Simulation summary

An O atom (bonded to 1 In, 1 Ga and 1 Zn; 3.27 Å from the defect) at interstitial H (charge -1; as a hydroxyl; nearest metals Zn at 2.5 Å, In at 2.7 Å, In at 2.7 Å, Ga at 2.9 Å and Ga at 3.6 Å) in a-InGaZnO₄ at a low density of 4.75 g/cm³ was studied in LAK on r2SCAN geometries (remark: such values missed their lab check; a learned potential made the glass; it may ionize in a larger cell; metals trap two of the electrons, and in HSE06 such forms are almost never as stable as charge +1), where its ¹⁷O quadrupolar coupling constant C_Q equals -3.81 MHz.